First-principles data

Within r²SCAN on HSE06 geometries, Fe at the Ga position paired with Ge at the Ga position in wurtzite GaN (q = +1, S = 5/2, approximate Cs symmetry) is found to have a total spin population on the Fe atoms of 4.00 electrons, a total spin population on the Ga atoms of 0.12 electrons, a total spin population on the Ge atoms of 0.01 electrons and a total spin population on the N atoms of 0.88 electrons.